Computed values

We ran r2SCAN on SrCuScSe3 [Pnma] and found that its n-type DOS effective mass is 1.2 m_e, its CB effective density of states at 300 K is 3.1e+19 per cm³, its energy distance from the lowest conduction band to the next is 0.00 eV, its effective mass of a hole (m*h) is 0.80 m_e, its DOS effective mass m*_DOS (holes) is 1.1 m_e and its effective density of states in the valence band at 300 K is 2.9e+19 per cm³. When CdThF6 [#225] is calculated with r2SCAN, the n-type DOS effective mass is 0.74 m_e, the CB effective density of states at 300 K is 1.6e+19 per cm³, the energy distance from the lowest conduction band to the next is 0.73 eV, the effective mass of a hole (m*h) is 1.2 m_e, the DOS effective mass m*_DOS (holes) is 11 m_e and the effective density of states in the valence band at 300 K is 8.9e+20 per cm³. We ran r2SCAN+rVV10 on Cs2SnAsH [P21/m] and found that its n-type DOS effective mass is 0.60 m_e, its CB effective density of states at 300 K is 1.2e+19 per cm³, its energy distance from the lowest conduction band to the next is 0.32 eV, its effective mass of a hole (m*h) is 0.78 m_e, its DOS effective mass m*_DOS (holes) is 1.6 m_e and its effective density of states in the valence band at 300 K is 5.2e+19 per cm³. When BaSrBiSbO6 [R3] is calculated with r2SCAN, the n-type DOS effective mass is 0.87 m_e, the CB effective density of states at 300 K is 2e+19 per cm³, the energy distance from the lowest conduction band to the next is 1.91 eV, the effective mass of a hole (m*h) is 1.0 m_e, the DOS effective mass m*_DOS (holes) is 3.5 m_e and the effective density of states in the valence band at 300 K is 1.7e+20 per cm³. We ran r2SCAN on La2MgMnSe5 [#36] and found that its n-type DOS effective mass is 0.77 m_e, its CB effective density of states at 300 K is 1.7e+19 per cm³, its separation between the lowest conduction band and the next one of the same spin is 0.44 eV, its effective mass of a hole (m*h) is 1.9 m_e, its DOS effective mass m*_DOS (holes) is 1.7 m_e and its effective density of states in the valence band at 300 K is 5.3e+19 per cm³. When C20H30N4O10 [#2] is calculated with r2SCAN+rVV10, the n-type DOS effective mass is 6.7 m_e, the CB effective density of states at 300 K is 4.4e+20 per cm³, the energy distance from the lowest conduction band to the next is 0.01 eV, the DOS effective mass m*_DOS (holes) is 19 m_e, the effective density of states in the valence band at 300 K is 2e+21 per cm³ and the energy separation between the two highest valence bands is 0.23 eV. We ran r2SCAN+U on MoO(SO4) [#2] and found that its n-type DOS effective mass is 6.8 m_e, its CB effective density of states at 300 K is 4.5e+20 per cm³, its separation between the lowest conduction band and the next one of the same spin is 0.00 eV, its effective mass of a hole (m*h) is 0.67 m_e, its DOS effective mass m*_DOS (holes) is 4.8 m_e and its effective density of states in the valence band at 300 K is 2.6e+20 per cm³. We ran r2SCAN+rVV10 on Cs2Ag2ThS4 [C2/m] and found that its n-type DOS effective mass is 0.83 m_e, its CB effective density of states at 300 K is 1.9e+19 per cm³, its energy distance from the lowest conduction band to the next is 0.52 eV, its effective mass of a hole (m*h) is 1.2 m_e, its DOS effective mass m*_DOS (holes) is 3.3 m_e and its effective density of states in the valence band at 300 K is 1.5e+20 per cm³.